DFT results

We ran rVV10 on C7H6N4O (P-1) (remark: doubtful: the cell isn't fully relaxed) and found that its volume is 10.2 Å³/atom.

We ran DFT (LDA) on Nb3TeCl7 (P3m1, No. 156) and found that its electron effective mass is 1.79 m_e.